First-principles data

Crystal	Symmetry	Case	Functional	Remark	Result
VNbO4	I41/a	(001) surface, 5.1 Å film	HISS	-	calculated E_gap 3.05 eV
trigonal ordered Sr0.5Ca0.5CuAs	P-3m1	(11-20) surface plane, 4.2 Å thick film	GGA-PBEsol	-	VBM depth below vacuum 3.73 eV
FeCo3Ni8	P-31m	-	PET-OMat-S (machine-learned potential)	-	elastic tensor component C44 78.53 GPa; Voigt-Reuss-Hill Poisson ratio ν_VRH 0.282; longitudinal sound velocity vl (polycrystalline) 5.856 km/s; polycrystalline shear wave velocity 3.228 km/s; θD from elastic constants 483.8 K
cubic In1 Li2 Mg1	Fm-3m	(110) surface plane, 14.1 Å thick film	r²SCAN+SOC	-	electron work function 3.79 eV
cubic Ag3 Pt1	Pm-3m	Al_Ag center, 1 out of 24	r²SCAN	-	substitutional energy -1.64 eV
triclinic Cl2 Cu1 Ga1 I2	P1	Se_Cl center (site 1 of 2), 1 out of 12	GGA-PBEsol	-	substitutional energy 1.70 eV
Mg5RhAg	P4/mmm	Ru substituting for Rh, 1 in 4	HSE	-	substitutional energy 1.59 eV
monoclinic Bi1 Nb5	C2/m	-	HSE	-	average DOS within approximately ±0.4 eV of the Fermi level 0.584 states/eV per atom
trigonal Nb3 Pt2 Ti4	P-3m1	(0001) surface plane, 8.4 Å thick film	r²SCAN	-	average distance from each atom to its closest neighbor 2.631 Å; separation of the film's two opposite outermost atomic planes 7.207 Å; shortest interatomic distance d_min 2.548 Å
tetragonal Ga3 Ir2 Pd1	P4/mmm	(101) surface plane, 14.0 Å thick film	r²SCAN	-	average DOS within approximately ±0.2 eV of the Fermi level 0.315 states/eV per atom
tetragonal Al1 Mg1 Y2	P4/mmm	neutral Y_Al center, 32-atom supercell, referenced to the pure elements	AM05	doubtful: it includes the strain energy of another functional's geometry	energy of formation 1.59 eV
tetragonal ordered CdS0.2Te0.8	I-4m2	neutral v_Te center (site 2 of 2), 30-atom supercell, referenced to the pure elements	LDA	doubtful: it includes the strain energy of another functional's geometry	energy of formation 3.07 eV
trigonal Ga6 N1 Zr10	P-31m	neutral v_Zr center (site 3 of 3), simulation box of 34 atoms	GGA-PBEsol	-	average DOS within approximately ±0.4 eV of the Fermi level 0.815 states/eV per atom
Y2SnTe4	C2/m	(001) surface, 13.5 Å film	HSE12s+SOC	-	electron affinity (EA) 4.35 eV
rhombohedral As1 Ni2 O6 Sc1	R3	-	TASK	-	highest spin magnetic moment among all atomic sites 1.640 μB
tetragonal Ga2 La1 Pd1 Rh1	P4/nmm	-	HSE	doubtful: it includes the strain energy of another functional's geometry	ΔHf -1.01 eV/atom